We ran r2SCAN+rVV10 on TaNiCoCu3 in R3m, No. 160 and found that its density of states N(E) averaged over approximately EF ± 0.4 eV is 0.697 states/eV per atom and its mixing energy relative to TaNiCu4 and TaNiCo4 in the F-43m structure is 71.92 meV/atom.
When AgCuAlTe3 in P1 is calculated with MS-PBEl, the density of states N(E) averaged over approximately EF ± 0.4 eV is 0.472 states/eV per atom.